- B2 RhGa (space group Pm-3m), (100)-oriented surface: r²SCAN specific surface energy 1.5 J m-2
- La2Sb (space group I4/mmm), (112)-oriented surface: GGA-PBE specific surface energy 0.7 J m-2
- NbMoIr2 (space group Pmm2), (011) surface: r²SCAN specific surface energy 2.6 J m-2
- α-quartz BeF2, (01-12)-oriented surface: r²SCAN specific surface energy 0.8 J m-2